silver interstitial in amorphous WSi2, relaxed from the largest voids, mean over sites
functional: r2SCAN meta-GGA
remark: a learned potential made the glass
atoms-in-molecules (AIM) charge on Ag in its relaxed site: -0.22 e
QTAIM atomic volume of Ag at the equilibrium position: 16.4 Å^3
on-site magnetic moment of silver in its relaxed configuration: 0.0 Bohr magnetons
nearest-neighbor distance of Ag in the relaxed structure: 2.50 Å

cubic Al (aluminum) in Fm-3m, cleavage through a sheet of Ag on Al sites in the (111) plane, 3.63 Ag per nm² or 1 per 4 primitive cells of the plane, neutral cell, cut between atomic planes 2.30 Å apart, with Ag in the crystal before cleaving
functional: r2SCAN meta-GGA
net Bader charge of silver: -1.19 e
minimum Ag-Al distance: 2.82 Å
expansion perpendicular to the sheet: 0.04 Å

cubic Al3Sc (scandium trialuminide) in Pm-3m, Ag diffusion via vacancies, on Al's site, paired with a vacancy of Al
functional: r2SCAN meta-GGA
QTAIM charge of Ag in the ground-state configuration: -1.29 e
μ(Ag) in the lowest-energy state: 0.0 Bohr magnetons
defect relaxation volume in the ground state: 1.3 Å^3
d_min(Ag-Al) in the lowest-energy configuration: 2.85 Å
d_min(Ag-Sc) in the lowest-energy configuration: 2.95 Å

one Ag adatom on free-standing monolayer 1H-MoS2 with two S vacancies, one per face at the closest possible separation, under 4% biaxial tensile strain, where it lands
functional: r2SCAN+rVV10
QB(Ag): 0.08 e
m_Hirshfeld(Ag): 0.02 Bohr magnetons
net spin magnetization: 1 Bohr magnetons
shortest Ag-Mo distance: 2.79 Å